Within r²SCAN with HSE06 band edges, a Mo substitutional on Ti (MoTi) in tetragonal perovskite BaTiO3 (atoms exchanged with reservoirs of the pure elements) (remark: the perfect host is probably unstable at 0 K; not checked against measurements) is found to have a formation energy with Fermi level in mid gap of 2.01 eV and a most stable charge with Fermi level in mid gap of 2 e. The reaction SiMe3Cl → SiMe3* + Cl* (dissociative adsorption) on bare monoclinic HfO2(-111) (cell cross-section 1.31 nm² parallel to the surface) was studied in rev-vdW-DF2//r²SCAN+rVV10 (remark: not checked against measurements), where its adsorption energy before reaction (negative if bound) equals -0.70 eV and its reaction energy (from the separated reactants to the product) equals -1.86 eV. Within r²SCAN+rVV10, a free-standing (111) film of 2 cation layers cut from polar orthorhombic (Pca21) Hf0.5Zr0.5O2 (polar axis c, Hf and Zr in alternate planes, with 4 H2O taken up on each face and 1 × (H⁺ taken off on the positive face and H⁺ added on the negative face) per 45 Å² cell) (remark: not checked against measurements) is found to have a mean bond length of O bound to 3 cations (at the polarization's negative face) of 2.13 Å, a mean Bader charge of O bound to 3 cations (at the polarization's negative face) of -1.32 e, a mean bond length of O bound to 4 cations (at the polarization's negative face) of 2.16 Å, a mean Bader charge of O bound to 4 cations (at the polarization's negative face) of -1.34 e, a mean bond length of OH bound to 1 cation (at the polarization's negative face) of 2.15 Å and a mean Bader charge of OH bound to 1 cation (at the polarization's negative face) of -0.69 e. Within harmonic transition-state theory on RPBE//rev-vdW-DF2, dissociation of adsorbed cyclo[C(CHCH)CCCHCH] into cyclo[C(CHC)CCCHCH]* and H* on Ru(10-15) is found to have a log10 of the forward rate constant in s⁻¹ (200 °C) of 8.6, a log10 of the forward rate constant in s⁻¹ (300 °C) of 9.4, a log10 of the forward rate constant in s⁻¹ (400 °C) of 10.0 and a log10 of the backward rate constant in s⁻¹ (300 °C, per site at unit coverages) of 5.3.